Sr2CuGa (R3m) by r2SCAN → ρph(300 K) along the best-conducting direction (r2SCAN, SOC-corrected where applicable) 41.04 micro-ohm cm
GdNiAl (P-62m) by r2SCAN (remark: the magnetic order is undecided) → magnetic moment per atom 2.4 μB/atom
La2SnO5 (Pnma) by r2SCAN → shear elastic modulus 59 GPa, Young's modulus E 156 GPa
Ca3BiI3 (Pm-3m) by HSE06 → calculated bandgap energy 2.0 eV